Calculated properties

| formula | space group | case | theory | remark | result |
|---|---|---|---|---|---|
| fcc copper | - | H at an interstitial site (H_i), in the lowest form on its migration path | DFT-PBEsol | this method missed its lab check | trace of the relaxation volume tensor 2.6 Å3 |
| L12 scandium trialuminide | #221 | Li substituting for Sc (Li_Sc) | DFT-r2SCAN | not checked against measurements | trace of the relaxation volume tensor -2.5 Å3; slope of the defect formation energy versus biaxial strain in the (001) plane (tensile positive) 23 meV/%; formation energy change per unit tensile strain under [100] uniaxial stress 10 meV/% |
| bcc tungsten | - | substitutional Zn (Zn_W) | DFT-PBEsol | this method missed its lab check | trace of the relaxation volume tensor -1.7 Å3; slope of the defect formation energy versus biaxial strain in the (110) plane (tensile positive) 41 meV/%; formation energy change per unit tensile strain under [100] uniaxial stress 16 meV/% |
| Cu2O | Pn-3m | vacancy of O, in its lowest form at each charge | DFT-HSE06 | not checked against measurements | relaxation volume ΔV_rel of the 0 charge state -18.2 Å3; dE_f/dε for biaxial strain in the (001) plane, tension positive, q = 0 39 meV/%; strain coefficient of the formation energy for uniaxial stress along [110], tension positive, charge state q = 0 13 meV/% |